crystal & functional & shortest distance across [Å] & interface dipole [eV] \\
\hline
Nb₄AlC₃(0001) [P6₃/mmc] deposited on RuGa₂(001) [Fddd] & r2SCAN+rVV10 & 2.59 & 0.142 \\
YAg(100) [Pm-3m] deposited on Si₂CN₄(100) [Aea2] & r2SCAN+rVV10 & 2.39 & -0.480 \\
Y₃Ge₅(001) [Fdd2] deposited on BaTiO₃(100) [P4mm] & r2SCAN+rVV10 & 1.99 & -0.0177 \\
P63/mmc Er(0001) on F-43m CdTe(110) & r2SCAN+rVV10 & 2.92 & -0.801 \\